DFT (r2SCAN) predicts that hexagonal RbSr(CO$_{3}$)F [No. 187] has a conduction-band effective mass parallel to the ab plane of 0.60 m_0 and an electron effective mass along the c axis of 0.55 m_0.
DFT (r2SCAN) gives hexagonal LaRh$_{2}$B [No. 180] a 2p orbital population per B atom (occupied states) of 2.3 and an occupied B 2p band centre relative to E$_{F}$ of -3.42 eV.
r2SCAN+U shifted to the HSE06 gap gives monoclinic Na$_{3}$Sc$_{3}$MoO$_{8}$ [No. 12] a calculated absorption edge offset above E$_{g}$ of 1.72 eV, an energy at which direct absorption first reaches 10 per micrometre of 4.21 eV, a direct contribution to the absorption coefficient at 589 nm of 0.061 per μm and a photovoltaic efficiency limit of a 0.5 μm film from direct optical transitions of 1.8 %.
DFT (r2SCAN) predicts that cubic YAlF$_{6}$ [No. 225] has a 4d orbital population per Y atom (occupied states) of 0.9, a centroid of the occupied Y 4d PDOS (E$_{VBM}$ = 0) of -2.09 eV, a 3p orbital population per Al atom (occupied states) of 0.5, a centroid of the occupied Al 3p PDOS (E$_{VBM}$ = 0) of -2.96 eV, a 2p orbital population per F atom (occupied states) of 5.6 and a centroid of the occupied F 2p PDOS (E$_{VBM}$ = 0) of -1.49 eV.